Computed values

We ran HSE06 on the (11-20) barium nitride hydride surface (space group P-3m1) (5.8 Å film) (remark: doubtful: two programs disagree under PBEsol) and found that its separation of the closest pair of atoms is 2.353 angstrom.
We ran PET-OMat-S (machine-learned potential) on LaCoNiGa5 (space group Imm2) and found that its formation energy from the elements is -0.48 eV per atom.
When a neutral Ni-on-Ag antisite in Ag2Cu3NiSn2 (space group Pmm2) (32-atom cell) is calculated with HSE06, the density of states within about 0.4 eV of the Fermi energy is 0.291 states/eV per atom.
When a silicon substitutional on gallium (Si_Ga) in ScZn2Ga2 (space group I4/mmm) (1 in 10) is calculated with HSE12, the density of states within about 0.4 eV of the Fermi energy is 0.184 states/eV per atom.
When the (11-20) UBi2O6 surface (space group P-3m1) (7.7 Å film) is calculated with PBEsol, the γ_surf is 0.55 J/m².
We ran PBEsol on the (11-20) PtAgBi2 surface (space group P-3m1) (8.9 Å film) and found that its vacuum work function is 4.39 eV.
When Pb2GeTeSe2 (space group C2/m) is calculated with r²SCAN, the Pb2GeTe3–Pb2GeSe3 mixing energy (Immm endmembers as reference) is 7.138 meV atom⁻¹.
We ran r²SCAN on In4AsSb3 (space group C2/m) and found that its density of states within about 0.2 eV of the Fermi energy is 0.560 states/eV per atom.